{"formula": "amorphous Al2O3 bearing 7.2 OH groups per square nanometer", "case": "Cl atom (bonded to Si; one of 2 alike) of intact adsorbed SiCl2, at a coverage of 0.90/nm²", "xc": "r²SCAN+rVV10", "remark": "one small patch, and a learned potential made the glass; the surface is metastable, as it has a lower form; at best metastable, as a reacted form is lower; a bond of the surface opens", "interatomic distance between bonded Cl and Si atoms [Å]": 2.12, "vertical position with respect to the top non-H surface atom prior to adsorption [Å]": 2.4}
{"formula": "bare Co(0001) slab", "case": "Cl atom (in Cl2Si; bonded to Si, and to Co of the surface) of reacted Si2Cl6 (split into Cl3Si2 (on Co) and 3 × Cl (on Co)), at a coverage of 1.19/nm²", "xc": "r²SCAN+rVV10", "remark": "other products may be lower", "interatomic distance between bonded Cl and Si atoms [Å]": 2.14, "chlorine–cobalt bond distance to the surface [Å]": 2.58, "vertical position with respect to the top non-H surface atom prior to adsorption [Å]": 2.6}
{"formula": "p(2×1)-O/Mo(110) (0.5 ML, threefold hollow)", "case": "Cl atom (bonded to Si, and to Mo of the surface) of intact adsorbed SiMe3Cl, at a coverage of 0.89/nm²", "xc": "r²SCAN+rVV10", "remark": "at best metastable, as a reacted form is lower", "interatomic distance between bonded Cl and Si atoms [Å]": 2.15, "chlorine–molybdenum bond distance to the surface [Å]": 2.82, "vertical position with respect to the top non-H surface atom prior to adsorption [Å]": 1.5}
{"formula": "pristine TiN(100)", "case": "Cl atom (bonded to Si) of intact adsorbed Si2Cl6, at a coverage of 0.86/nm²", "xc": "r²SCAN+rVV10", "remark": "partly dissociated, with a bond stretched by over 18%", "interatomic distance between bonded Cl and Si atoms [Å]": 2.06, "vertical position with respect to the top non-H surface atom prior to adsorption [Å]": 4.6}
{"formula": "Si(111), with one H on each top Si atom", "case": "Cl atom (bonded to Si of the surface; one of 2 alike) of reacted Cl2 (split into 2 × Cl (on Si)), coverage 0.87 per nm²", "xc": "r²SCAN+rVV10", "remark": "other products may be lower", "chlorine–silicon bond distance to the surface [Å]": 2.11, "vertical position with respect to the top non-H surface atom prior to adsorption [Å]": 2.2}
{"formula": "ZrO2(-111) (monoclinic, clean surface)", "case": "Cl atom (in Cl3Si; bonded to Si, and to Zr of the surface; one of 2 alike) of reacted SiCl4 (split into Cl3Si (on O and Zr) and Cl (on Zr)), at a coverage of 0.75/nm²", "xc": "r²SCAN+rVV10", "remark": "other products may be lower", "interatomic distance between bonded Cl and Si atoms [Å]": 2.06, "chlorine–zirconium bond distance to the surface [Å]": 3.11, "vertical position with respect to the top non-H surface atom prior to adsorption [Å]": 1.8}
{"formula": "bare RuAl(110)", "case": "Cl atom (bonded to Si, and to Ru of the surface; one of 2 alike) of intact adsorbed SiHCl3, coverage 1.00 per nm²", "xc": "r²SCAN+rVV10", "remark": "at best metastable, as a reacted form is lower", "interatomic distance between bonded Cl and Si atoms [Å]": 2.05, "chlorine–ruthenium bond distance to the surface [Å]": 2.59, "vertical position with respect to the top non-H surface atom prior to adsorption [Å]": 2.7}
{"formula": "(2×2)-O_hcp/Ru(0001) at θ_O = 0.25", "case": "Cl atom (bonded to Si, and to Ru of the surface) of intact adsorbed SiH3Cl, at a coverage of 0.99/nm²", "xc": "r²SCAN+rVV10", "remark": "at best metastable, as a reacted form is lower", "interatomic distance between bonded Cl and Si atoms [Å]": 2.11, "chlorine–ruthenium bond distance to the surface [Å]": 2.57, "vertical position with respect to the top non-H surface atom prior to adsorption [Å]": 1.4}
{"formula": "bare Cu(111) slab", "case": "Cl atom (bonded to Si) of intact adsorbed SiH3Cl, at a coverage of 1.14/nm²", "xc": "r²SCAN+rVV10", "remark": "at best metastable, as a reacted form is lower", "interatomic distance between bonded Cl and Si atoms [Å]": 2.11, "vertical position with respect to the top non-H surface atom prior to adsorption [Å]": 2.8}
{"formula": "bare β-Si3N4(0001)", "case": "Cl atom (in ClH2Si; bonded to Si, and to Si of the surface) of reacted SiH2Cl2 (split into ClH2Si (on N and Si) and Cl (on Si)), coverage 0.67 per nm²", "xc": "r²SCAN+rVV10", "remark": "the surface is metastable, as it has a lower form; other products may be lower", "interatomic distance between bonded Cl and Si atoms [Å]": 2.17, "chlorine–silicon bond distance to the surface [Å]": 2.30, "vertical position with respect to the top non-H surface atom prior to adsorption [Å]": 1.7}
{"formula": "pristine (010) facet of Pnma NiSi (smallest lattice constant b)", "case": "Cl atom (bonded to Si of the surface) of reacted ClF3 (split into Cl (on Si) and 3 × F (on Si)), at a coverage of 0.89/nm²", "xc": "r²SCAN+rVV10", "remark": "the thin slab distorts; the surface is metastable, as it has a lower form; other products may be lower", "chlorine–silicon bond distance to the surface [Å]": 2.06, "vertical position with respect to the top non-H surface atom prior to adsorption [Å]": 2.1}
{"formula": "bare CoSi2(111), ending in a Si-Co-Si trilayer", "case": "Cl atom (bonded to Si and Co of the surface) of reacted WCl5 (split into Cl2W (on Co and Si), 2 × Cl (on Si) and Cl (on Co and Si)), coverage 0.91 per nm²", "xc": "r²SCAN+rVV10", "remark": "other products may be lower", "chlorine–silicon bond distance to the surface [Å]": 2.20, "chlorine–cobalt bond distance to the surface [Å]": 2.37, "vertical position with respect to the top non-H surface atom prior to adsorption [Å]": 1.8}
{"formula": "amorphous InGaZnO4 with 6.9 OH per nm²", "case": "Cl atom (in ClHSi; bonded to Si; accepting an H bond from O) of the adsorbed product of the step O-H* + O-SiHCl2* → (O)2SiHCl* + HCl (earlier: SiHCl3 binds at O-H and loses Cl as HCl), coverage 0.86 per nm²", "xc": "r²SCAN+rVV10", "remark": "one small patch, and a learned potential made the glass; the surface is metastable, as it has a lower form; the product may have lower forms", "interatomic distance between bonded Cl and Si atoms [Å]": 2.12, "length of the hydrogen bond accepted from oxygen, measured between H and the acceptor [Å]": 2.46, "vertical position with respect to the top non-H surface atom prior to adsorption [Å]": -0.4}
{"formula": "hydroxylated monoclinic HfO2(-111), with 2.3 terminal OH and 2.3 bridging OH per nm²", "case": "Cl atom (bonded to Si) of intact adsorbed SiCl4, coverage 0.76 per nm²", "xc": "r²SCAN+rVV10", "remark": "at best metastable, as a reacted form is lower", "interatomic distance between bonded Cl and Si atoms [Å]": 2.04, "vertical position with respect to the top non-H surface atom prior to adsorption [Å]": 3.3}
{"formula": "clean C54-TiSi2(001) slab", "case": "Cl atom (bonded to Si) of intact adsorbed SiHCl3, at a coverage of 0.64/nm²", "xc": "r²SCAN+rVV10", "remark": "the thin slab distorts; the surface is metastable, as it has a lower form; at best metastable, as a reacted form is lower", "interatomic distance between bonded Cl and Si atoms [Å]": 2.03, "vertical position with respect to the top non-H surface atom prior to adsorption [Å]": 5.3}
{"formula": "α-cristobalite SiO2(101) with 4.9 single silanols per nm²", "case": "Cl atom (in C3H8ClOSi; bonded to Si) of the adsorbed product of the step O-Si(nPr)Cl2* + H2O → O-Si(nPr)Cl(OH)* + HCl (earlier: Si(nPr)Cl3 binds at O-H and loses Cl as HCl), coverage 0.61 per nm²", "xc": "r²SCAN+rVV10", "remark": "the product may have lower forms", "interatomic distance between bonded Cl and Si atoms [Å]": 2.06, "vertical position with respect to the top non-H surface atom prior to adsorption [Å]": 1.8}
{"formula": "hydrogen-passivated Si0.5Ge0.5(100)-2×1 surface (one H on each dimer atom)", "case": "Cl atom (bonded to Si of the surface) of reacted GeCl4 (split into Cl3Ge (on Ge) and Cl (on Si)), at a coverage of 0.82/nm²", "xc": "r²SCAN+rVV10", "remark": "one random arrangement of the alloy; other products may be lower", "chlorine–silicon bond distance to the surface [Å]": 2.07, "vertical position with respect to the top non-H surface atom prior to adsorption [Å]": 1.7}
{"formula": "Ir(111) with one fcc-bound O atom per four top-layer Ir atoms (2×2 periodicity)", "case": "Cl atom (in Cl2Si; bonded to Si, and to Ir of the surface) of reacted SiHCl3 (split into Cl2Si (on Ir and O), H (on O) and Cl (on Ir)), at a coverage of 0.98/nm²", "xc": "r²SCAN+rVV10", "remark": "other products may be lower", "interatomic distance between bonded Cl and Si atoms [Å]": 2.15, "chlorine–iridium bond distance to the surface [Å]": 2.52, "vertical position with respect to the top non-H surface atom prior to adsorption [Å]": 1.3}
{"formula": "bare Rh(111) slab", "case": "Cl atom (in Cl3Si; bonded to Si, and to Rh of the surface; one of 2 alike) of reacted SiCl4 (split into Cl3Si (on Rh) and Cl (on Rh)), at a coverage of 1.01/nm²", "xc": "r²SCAN+rVV10", "remark": "other products may be lower", "interatomic distance between bonded Cl and Si atoms [Å]": 2.15, "chlorine–rhodium bond distance to the surface [Å]": 2.53, "vertical position with respect to the top non-H surface atom prior to adsorption [Å]": 2.6}
{"formula": "pristine AlN(10-10)", "case": "Cl atom (bonded to Si, and to Al of the surface) of intact adsorbed SiMe3Cl, at a coverage of 1.08/nm²", "xc": "r²SCAN+rVV10", "remark": "at best metastable, as a reacted form is lower", "interatomic distance between bonded Cl and Si atoms [Å]": 2.17, "chlorine–aluminum bond distance to the surface [Å]": 2.43, "vertical position with respect to the top non-H surface atom prior to adsorption [Å]": 2.2}